We ran r2SCAN on wurtzite AlN with Y on 33.3% of the cation sites ((0001) film at -2% biaxial strain, one quasi-random Al32Y16N48 cell, uniform polarization reversal through the layered hexagonal structure) (remark: the same calculation in r2SCAN+rVV10 missed its lab check; real films switch at far lower fields) and found that its intrinsic coercive field from the path's steepest slope (forward) is 39.8 MV/cm and its intrinsic coercive field from the path's steepest slope (backward) is 39.3 MV/cm.
We ran LDA on HfO2:(Sr,Nb) in the polar Pca2₁ phase, on 6.25% and 12.5% of cation sites respectively (zero stress, one Hf26Nb4Sr2O64 SQS supercell, coherent switching, oxygen moving across the cation planes, Pbcm pathway) (remark: the same calculation in r2SCAN+rVV10 missed its lab check; real films switch at far lower fields) and found that its intrinsic coercive field from the path's steepest slope (forward) is 15.3 MV/cm and its intrinsic coercive field from the path's steepest slope (backward) is 17.7 MV/cm.